compound  space group  theory  remark  conduction-band effective mass [mₑ]
Ca<sub>2</sub>ZnAs<sub>2</sub>  Cmc2<sub>1</sub>, No. 36  r²SCAN+D3(BJ)  -  0.33
Rb<sub>3</sub>AuI<sub>2</sub>  Immm, No. 71  LDA  -  0.66
Cs<sub>3</sub>KAu<sub>2</sub>AsP  Pm, No. 6  r²SCAN+D4  -  0.43
SrAl<sub>2</sub>C<sub>2</sub>  P-3m1, No. 164  LAK  -  0.38
Al<sub>5</sub>PAs<sub>2</sub>Sb<sub>2</sub>  Imm2, No. 44  r2SCAN  -  0.35
BiNbO<sub>4</sub> (bismuth niobate)  I4<sub>1</sub>/a, No. 88  mBEEF  -  1.00
Mg<sub>2</sub>CdZnS<sub>4</sub>  Cm, No. 8  PBEsol  -  0.20
Li4Zn4AsP3  Cm  r2SCAN  doubtful  0.22
Al2C3N6  R-3c  r²SCAN+SOC  -  0.96
AuCNS  R3m, No. 160  PBEsol  -  0.49
LiScNiGe  F-43m, No. 216  mBEEF  -  0.72
RbTlS<sub>2</sub>  P-6m2, No. 187  PBEsol+D3(BJ)  -  0.33
Pb4Se2STe  Pm  LDA  doubtful: it relaxed to a cell whose proportions differ from the given one's by over 8%  0.41
KTaSe<sub>2</sub>  P-6m2, No. 187  PBEsol  -  0.53
In<sub>2</sub>Ga<sub>2</sub>TeSe<sub>5</sub>  Cm, No. 8  rVV10  doubtful: the gap is so narrow that the bands may be inverted  0.06
YScGeO5  C2/c  r2SCAN  -  0.47